Cd3BeSe4 (space group P-43m)
functional: the study of doping limits (r2SCAN, against HSE06's band edges)
n-type doping limit below the conduction band minimum: -0.38 eV
p-type doping limit above the VBM: -0.12 eV
larger of the n-type and p-type doping limits: -0.12 eV

rhombohedral ReTm6O12 (space group R-3, no. 148)
functional: HSE06
remark: 4f levels left out
calculated Eg^dir: 1.63 eV
bandgap calculated with spin–orbit coupling (SOC): 1.58 eV

Ag(C6H6)(ClO4) (space group Cmcm)
functional: r2SCAN+rVV10
E_f: -0.06 eV/atom

CsCl-type TmCd (space group Pm-3m), (111) surface
functional: r2SCAN
E_vac − EF: 3.39 eV

rhombohedral NbTaC2 (space group R-3m, no. 166)
functional: r2SCAN
E_f: -0.67 eV/atom

trigonal W6Ti7O30 (space group P3, no. 143)
functional: r2SCAN
average volume per atom: 12.3 Å^3/atom

monoclinic Sr2SiTe2Se2 (space group P2_1/m, no. 11)
functional: HSE06
calculated Eg^dir: 2.03 eV
bandgap calculated with spin–orbit coupling (SOC): 1.68 eV

rhombohedral Al3GaCdSb4Se (space group R3m, no. 160)
functional: r2SCAN+rVV10
net spin moment: 0.00 μB/atom

tetragonal Ga2GeS (space group I-42d, no. 122), Cl substituting for S (Cl_S)
functional: a hydrogen-like model (on r2SCAN's band mass)
remark: a hydrogen-like estimate
HSE06 ionization energy of the deepest defect level, measured from the nearer band edge: 0.01 eV
Cl donor level below the conduction band minimum (HSE06): 0.01 eV

Ba3Ru2O9 (space group R-3m), (10-14) surface
functional: r2SCAN
E_vac − EF: 5.06 eV

SmVO4 (space group I41/a)
functional: r2SCAN (on a learned potential's structures, which DFT didn't relax again where its forces were small, with any size correction from that potential's own relaxations)
hydrogen interstitial migration energy for three-dimensional diffusion: 0.546 eV

monoclinic RaGe7N10 (space group Pc, no. 7), (100) facet
functional: r2SCAN
remark: may be polar
surface energy: 1.77 J/m2

monoclinic VLiO3
functional: an optimally tuned hybrid (PBE-based)
excess of the minimum direct energy gap over Eg as predicted by the optimally tuned hybrid: 0.10 eV
optimally tuned short-range exact-exchange fraction: 23.0 %
spread of the Wannier function used for tuning: 0.98 Å²

rhombohedral La3O3Se (space group R-3, no. 148), (11-23) facet
functional: r2SCAN
remark: on (11−23), next to La
E_ads(dissociated H2, adjacent fragments, r2SCAN): -1.92 eV

K2HgTe2 (space group Ibam)
functional: r2SCAN+rVV10, for its lowest face
surface formation energy per unit area: 0.21 J/m2
ionisation potential (IP) of the facet: 4.15 eV

tetragonal CuAg2AsSe4 (space group I-4, no. 82)
functional: r2SCAN+rVV10
mass density: 5.81 g cm⁻³
E_hull (compound itself excluded from the hull): 34 meV atom⁻¹
cohesive energy Ec: 3.14 eV/atom

monoclinic SbAsSe3 (space group P2_1/c, no. 14)
functional: r2SCAN+D4
work function difference ΔΦ between the two faces of a free-standing layer: 0.00 eV

monoclinic Ca2O2F2 (space group C2/m, no. 12)
functional: r2SCAN
calculated band gap Eg: 4.23 eV

orthorhombic Al4Mn3 (space group Immm, no. 71)
functional: revTPSS
average volume per atom: 13.1 Å^3/atom

triclinic Bi8Ir7O32B (space group P1, no. 1)
functional: r2SCANh
average volume per atom: 12.6 Å^3/atom

tetragonal Zn4MgTe5 (space group I-4, no. 82)
functional: r2SCAN+rVV10
net spin moment: 0.00 μB/atom

NiPtO2 (space group R-3m)
functional: r2SCAN+U
net spin moment: 0.26 μB/atom

rhombohedral Al15Mg2Ba2 (space group R-3m, no. 166), (11-23) facet
functional: r2SCAN+rVV10
surface energy: 0.90 J/m2

zircon-type CeSiO4, neutral Si monovacancy (V_Si)
functional: r2SCAN
total magnetic moment change ΔM upon vacancy formation: 2 μ_B

orthorhombic Ru2Sc7Te2 (space group Imm2, no. 44)
functional: r2SCAN+rVV10
E_f: -0.75 eV/atom

hexagonal GaYO3 (space group P6_3cm, no. 185)
functional: HSE06
calculated Eg^dir: 4.77 eV
mass density: 5.60 g cm⁻³
E_hull (compound itself excluded from the hull): 34 meV atom⁻¹

tetragonal Be5Te3Se2 (space group I-4m2, no. 119)
functional: r2SCAN+rVV10
static dielectric constant for point-charge screening: 8.1

monoclinic UPb2O5 (space group C2/c, no. 15)
functional: r2SCAN+rVV10
mass density: 9.31 g cm⁻³
E_hull (compound itself excluded from the hull): 17 meV atom⁻¹
cohesive energy Ec: 5.64 eV/atom

rhombohedral MoMg3O6 (space group R3, no. 146)
functional: HSE06
net spin moment: 0.00 μB/atom

cubic NbSnSrNaO6 (space group F-43m, no. 216)
functional: r2SCAN+rVV10
E_f: -2.65 eV/atom

tetragonal ZnCaF4 (space group I4_1/a, no. 88)
functional: r2SCAN+U, scaled to measurement
r²SCAN+U emission energy Eem of Mn²⁺: 2.28 eV

rhombohedral In4Sr3O9 (space group R32, no. 155), (10-17) facet
functional: r2SCAN
surface energy: 1.04 J/m2